We ran r2SCAN on ScNbO₄ [P2/c] and found that its ρ is 4.24 g/cm^3, its energy relative to competing phases is 17 meV atom⁻¹ and its E_coh is 6.96 eV atom⁻¹.

When a (1 0 0) slab of BaThPt₄ [F-43m] is calculated with r2SCAN, the surface formation energy is 0.7 J/m^2.

We ran HSE06 on 2H-MoS₂ [P6₃/mmc] and found that its computed bandgap is 1.4 eV.

We ran the study of a defect (r2SCAN, against HSE06's band edges) on H at an interstitial site in Ga₃As₂P [Cmc2₁] and found that its defect formation energy (DFE) with EF at the center of the band gap, under defect-favoring growth conditions is 2.19 eV.

When Sc₃IrO₇ [C222₁] is calculated with r2SCAN+rVV10, the E_f is -2.9 eV atom⁻¹.

We ran r2SCAN on Mo₂C [I4₁/amd] and found that its total magnetic moment per atom is 0.0 μB per atom.

We ran r2SCAN with independent particles and HSE06's gap, at 589 nm on Y₂₃AgAl₈O₄₈ [Pm] (gap: HSE06, wavelength: 589, thickness: 500) and found that its n at 589 nm (for ħω < direct Eg) is 1.94 and its optical birefringence at λ = 589 nm (provided ħω is below the direct bandgap) is 0.091.

When Cu₂Se [P-1] is calculated with r2SCAN, the computed bandgap is 0.0 eV. When Cu2Se (α, Fm-3m) is measured, the band gap is 1.25 eV.